Calculated properties

At the r2SCAN+rVV10 level, the removal of one surface atom as HfF4(g) on fluorine-modified amorphous HfO2 (bare starting surface, 2.5 substitutions/nm², each replacing one O with 2 F) (surface unit cell of 1.20 nm²) (remark: not checked against measurements; a rebuilt layer, which a real surface needn't reach; an upper bound; one patch of a glass that a learned potential made) shows a removal energy (at the easiest site found, with any ligands taken from the surface) of 6.19 eV.
At the RPBE ΔSCF on r2SCAN+rVV10 geometries level, a surface N atom (bonded to 3 Ti, and to Ti of the adsorbate; level with the adsorbate-free surface's top heavy atom) beside the adsorbed product of the step N-H* + TiCl4 → N-TiCl3* + HCl on TiN(111), with a full layer of NH in the places of the next N (coverage 1.08 per nm²) (remark: its lab check passed, but had no case like this; an idealized termination; the product may have lower forms) shows a core-level N 1s binding energy (from the Fermi level, calibrated to one measured line) of 396.07 eV and a core-level N 1s binding-energy shift (relative to the substrate's own line) of -1.15 eV.
At the ωB97M(2)//PBE0-D3(BJ) level, the gas-phase reaction HfCl3(NEt2) → HfCl2(NEt2) + Cl (remark: not checked against measurements) shows a bond dissociation enthalpy at 298 K of 514.0 kJ/mol.
At the optB88-vdW//rev-vdW-DF2 level, *SiF3CH3 → *SiF2CH3 + *F on CoSi2(111) (Si-terminated) (remark: not checked against measurements) shows a reaction energy (each species adsorbed separately) of -0.08 eV.
At the optB88-vdW on rev-vdW-DF2 geometries level, an ordered monolayer of the carboxylic acid C13H10O2 (R-COOH → RCOO* + ½ H2, R = biphenyl-4-yl) on bare W(110) substrate (remark: this kind of calculation missed its lab check; at one density or more, a carboxylate has bent over, and binds through its carbon too) shows a packing density with the lowest energy per molecule (out of 3.54, 4.04 and 4.72) of 4.72 molecules/nm².
According to PBEsol on r2SCAN geometries, the recoil ejection of SiF from the surface of slab of Si(100)-(2×1) with each dimer atom capped by one H and 0.8 caps per nm² subsequently exchanged for F (whole SiF group kicked along the outward surface normal, 3 Si–Si bonds to the surface, group's Si atom 1.51 Å below the topmost atom, 1.18 nm² cell, 0 K) (remark: the same calculation in r2SCAN missed its lab check on differences between elements' cohesive energies) has a frozen-atom removal energy (to take neutral SiF far away with every atom frozen) of 6.41 eV.
According to ωB97M(2)//PBE0-D3(BJ), the gas-phase reaction Ta(vinyl)F4 → TaHF4 + C2H2 (remark: not checked against measurements) has a reaction enthalpy at 298 K of 191.5 kJ/mol.
At the r2SCAN level, Co at the Σ3 (111)[1-10] symmetric tilt grain boundary in fcc Rh (one solute atom per 0.75 nm²) (remark: not checked against measurements; the host has moments that may be an artifact) shows a free-surface segregation energy from a substitutional site in bulk Rh (negative if bound) (solute at its most stable site on either fracture surface) of -0.27 eV.
At the r2SCAN level, an In atom (bonded to 6 O; 3.87 Å from the defect) at an O vacancy holding two H (charge +2; as one H on metal and a hydroxyl; the missing O was bonded to 1 In, 1 Ga and 1 Zn; nearest metals In at 2.0 Å, Ga at 2.0 Å, Zn at 2.5 Å, Zn at 2.9 Å and Ga at 2.9 Å) in InGaZnO4 quenched into the amorphous state at 3 K ps⁻¹ (remark: not checked against measurements; a learned potential made the glass; without the cell's charged background, about 0.2 eV higher per unit of positive charge; with the core hole its sign may differ) shows an initial-state In 1s binding-energy shift (relative to its element's mean in the defect-free film) of 0.14 eV and an initial-state In 1s binding-energy shift (relative to the same atom without the defect) of 0.06 eV.
At the a mean-field microkinetic model on rev-vdW-DF2 (worse than guessing on published processes) level, thermal (plasma-free) ALD of Ru on Ru(0001), Ru(Me-amd)2(CO)2 + N2H4 chemistry (doses: 10 Pa for 2 s then 100 Pa for 10 s, with 5 s purges, Me-amd: N,N'-dimethylacetamidinate) (remark: this model missed its lab check; the model has no sink for the precursor's carbon, so any that stays limits growth; rests on which adsorbates are assumed to crowd each other; the precursor may go on decomposing, so the real window may end far lower; the film may be impure) shows a lowest temperature of the ALD window (scanned from 50 to 400 °C) of 200 °C.
According to HSE06, Fe on Hf's site in HfZrO4 (space group Pc) (polar orthorhombic phase, Hf and Zr in alternate (001) planes, charge 0, spin 3, about C1 symmetry, nucleus: Hf with 7 O at 2.02 to 2.31 Å, 4.0 Å from the atom with the most spin) (remark: hardly checked against measurements for such a metal; a lower, rearranged state exists; the isotropic part lacks core polarization) has a principal ¹⁷⁷Hf hyperfine value (smallest in size) of -1.92 MHz, a principal ¹⁷⁷Hf hyperfine value (middle in size) of -2.01 MHz and a principal ¹⁷⁷Hf hyperfine value (largest in size) of -2.06 MHz.
According to r2SCAN+rVV10, an α-In2Se3-type monolayer of In2S3 in its polar form (the polar form is taken with its fourfold metal below and sixfold above, in an applied vertical field D/ε0, positive upward, atoms held fixed, steps are vacuum above minus below, without the applied field's own drop) (remark: not checked against measurements) has an electrostatic potential step at 2 V/nm of -102.9 mV.
At the CCSD(T)//ωB97X-D3(BJ) level, the gas-phase dissociation HfCl2(OMe) → HfCl(OMe) + Cl (remark: not checked against measurements; the spin-orbit correction may lower a closed shell slightly too much) shows a bond dissociation energy at 0 K of 4.98 eV.
According to r2SCAN on r2SCAN+rVV10 geometries, Sc_Al–V_N complex at the 180° (10-10) domain wall in wurtzite AlN (IDB* zigzag wall, q = +1, defect sites (0.333, 0.667, 0) and (-0.333, 0.333, 0) in the paraelectric reference cell, 93 Å² of wall per defect, wall kept planar as it moves) (remark: not checked against measurements; uncorrected for its images' field, which can attract the wall) has a highest overall climb for the wall to pass the defect (easier direction) of 3.412 eV and a highest overall climb for the wall to pass the defect (harder direction) of 3.450 eV.
According to rev-vdW-DF2, COOH adsorbed on Mo(110) already carrying 5.3 Cl adatoms per square nanometre (1.12 nm² surface supercell) has a shortest bond from adsorbate O to surface Mo of 2.12 Å, a shortest bond from adsorbate C to surface Mo of 2.15 Å, a longest O-C bond length within the adsorbate of 1.38 Å and a O-H bond length within the adsorbate of 0.98 Å.
At the dielectric-dependent range-separated hybrid r2SCAN level, substitutional Re on the Zr site in freestanding 1T-ZrS2 monolayer (remark: such values missed their lab check) shows a transition level above valence band (+1/0) of 0.61 eV, a transition level below conduction band (+1/0) of 2.25 eV, a transition level relative to the vacuum level (+1/0) of -6.89 eV, a transition level above valence band (0/-1) of 2.27 eV, a transition level below conduction band (0/-1) of 0.59 eV and a transition level relative to the vacuum level (0/-1) of -5.24 eV.
At the r2SCAN+SOC level, Ir3YB2 (space group P6/mmm, #191) (at the r2SCAN equilibrium geometry) shows a ballistic conductance per area (across the (0001) plane) of 0.632 ×10¹⁵ S/m², a ballistic conductance per area (across the (10-10) plane) of 0.318 ×10¹⁵ S/m², a ballistic conductance per area (across the (11-20) plane) of 0.318 ×10¹⁵ S/m² and a ballistic conductance per area (across the (10-11) plane) of 0.570 ×10¹⁵ S/m².
At the RPBE on rescaled PBEsol geometries level, a (335)-oriented surface of copper (Cu) (space group Fm-3m, #225) (off-cut from (111), not reconstructed) (remark: not checked against measurements) shows a work function of 4.36 eV. As measured, Cu (fcc, Fm-3m) has a work function of 4.65 eV (polycrystal, photoelectric).
At the B2GP-PLYP-D3(BJ)//ωB97X-D3(BJ) level, the loss of F⁻ from C5F12 on gas-phase electron attachment to leave neutral CF3CF2CFCF2CF3 (parent molecule: perfluoropentane) (remark: not checked against measurements) shows a thermochemical threshold energy at 0 K of 1.36 eV.
According to DD-RSH-CAM, interstitial H in cubic Sc2O3 (space group Ia-3) (remark: a lower state may be missing; the host's gap may be too wide; this method missed its lab check) has a transition level above valence band (+1/-1) of 4.71 eV and a transition level below conduction band (+1/-1) of 2.57 eV.
According to HSE06-D3(BJ)//r2SCAN+rVV10, the reaction SiHCl3(g) → SiCl3* + H* (dissociative adsorption) at the two atoms of one dimer (bare Ge and bare Ge) on otherwise H-covered Si(001) with a (2×1) reconstruction (surface cell area 2.36 nm²) (remark: not checked against measurements) has an adsorption energy before reaction (negative if bound) of -0.54 eV and a reaction energy (from the separated reactants to the product) of -2.19 eV.
At the LAK level, titanium tin carbide MAX phase (space group P63/mmc, #194) (at the r2SCAN equilibrium geometry) shows a ballistic conductance per area (across the (0001) plane) of 0.325 ×10¹⁵ S/m², a ballistic conductance per area (across the (10-10) plane) of 0.646 ×10¹⁵ S/m², a ballistic conductance per area (across the (11-20) plane) of 0.648 ×10¹⁵ S/m² and a ballistic conductance per area (across the (10-11) plane) of 0.649 ×10¹⁵ S/m².
At the harmonic transition-state theory on r2SCAN+rVV10//rev-vdW-DF2 level, the reaction SiCl3OC(CH3)(CHC(CH3)(O))* → acac* + SiCl3* on Ru/Si-terminated CsCl-type RuSi(110) (acac: acetylacetonate) (remark: the same calculation in rev-vdW-DF2 missed its lab check on barriers; a lower, chelated state may have been missed; DFT didn't follow the whole path) shows a log10 of the forward rate constant in s⁻¹ (200 °C) of 5.3, a log10 of the forward rate constant in s⁻¹ (300 °C) of 6.6 and a log10 of the forward rate constant in s⁻¹ (400 °C) of 7.5.
According to PBE0-D3(BJ)//ωB97X-D3(BJ), the gas-phase dissociation Ta(iPr)Cl4 → TaCl4 + iPr (remark: not checked against measurements) has a bond dissociation energy at 0 K of 2.02 eV.
At the r2SCAN+rVV10 level, the reaction Cl* + H* → HCl(g) (recombinative desorption) at neighbouring atoms of two dimers in one row (Si-Cl and Si-H) on hydrogen-covered Si(001)-(2×1) surface, apart from the reaction site, with one arsenic atom in the nearest equivalent top-layer site that has no bond to the reaction site (As without H, 2.36 nm² supercell) (remark: this method missed its lab check on barriers) shows an activation barrier of 2.99 eV, a reverse barrier (from the adsorbed products) of 0.05 eV and an overall barrier (largest rise from any state to a later one, desorption included) of 3.15 eV.
At the LDA level, tetragonal (P42/nmc) Hf0.5Zr0.5O2 with Ca on 3.12% of the cation sites and compensating vacancies on 1.56% of the O sites (clamped to the polar phase's (111) plane at +2% biaxial strain, in its own lowest orientation, one quasi-random Zr16Hf15CaO63 cell) (remark: not checked against measurements; the tetragonal cell is distorted, and is tetragonal only on average) shows a mean optical permittivity of 5.27.
At the r2SCAN+rVV10 level, the reaction Si-N + H2O → Si-OH + H-N of one molecule with one Si-N bond in Si40O40N18C10H14 model of amorphous SiOCN with 11 at.% hydrogen (for a single 1.68 Å bond selected for its low transition-state energy, attacked Si coordinated by 3 O and 1 N, leaving N by 1 H and 2 Si at 118° and 125° to that bond) (remark: the glass is a bond-switching model) shows a calculated gap of the cell at Γ (before the molecule comes) of 4.68 eV and a calculated gap of the cell at Γ (with the molecule beside it, before it reacts) of 4.72 eV.
According to r2SCAN+rVV10, the etch step CH3F(g) → CH3 (on 1 Si) + F (on 1 Si) (CH3F breaking its C-F bond) on bare 4H-SiC(11-20) (surface unit cell of 1.07 nm²) (remark: its electronic state is in doubt) has a zero-point correction to the reaction energy (from the separated reactants to the product) of 0.00 eV.
At the DD-PBE0 level, nitrogen substituting for oxygen in amorphous indium gallium zinc oxide (In:Ga:Zn = 2:2:1) (site mean, E_F set to the CBM, μ values = ½E(N2) and ½E(O2)) (remark: a learned potential made the glass; not checked against measurements, and a related check on crystals missed; a single hole may be bound too weakly) shows a formation energy (charge 0) of 4.70 eV.
According to r2SCAN, an O atom (bonded to 3 Ga; 2.68 Å from the defect) at an O vacancy holding two H (charge 0; as two H on metals; the missing O was bonded to 3 Ga; nearest metals Ga at 1.8 Å, Ga at 2.0 Å, Ga at 2.4 Å, Ga at 2.8 Å and Zn at 3.2 Å) in a-InGaZnO (In:Ga:Zn = 1:4:1) (remark: not checked against measurements; a learned potential made the glass; with the core hole its sign may differ) has an initial-state O 1s binding-energy shift (relative to its element's mean in the defect-free film) of -0.06 eV and an initial-state O 1s binding-energy shift (relative to the same atom without the defect) of -0.21 eV.
According to r2SCAN, Na on Ta's site in Ta (space group Im-3m) (remark: not checked against measurements) has a solution energy (against bulk Na) of 3.45 eV.
At the r2SCAN on r2SCAN+rVV10 geometries level, an Sc_Ga + O_N complex at the (21-30)-plane 180° domain wall in wurtzite GaN (stepped IDB* (a kink each 2½ cells), propagating through movement of those kinks, net defect charge +1, defect coordinates (0.333, 0.667, 0) and (-0.333, 0.333, 0) referred to the cell of the nonpolar parent phase, one defect in each 87 Å² of wall) (remark: not checked against measurements) shows a barrier for the same area of wall without the defect of 1.135 eV.